First-principles data

Ta2ReMoS8 (Cm)
functional: PET-OMat-S (machine-learned potential)
remark: doubtful: it includes the strain energy of another functional's geometry
energy of mixing ΔE_mix (reference states: TaMoS4 and TaReS4, both in space group Pm): -17.04 meV atom⁻¹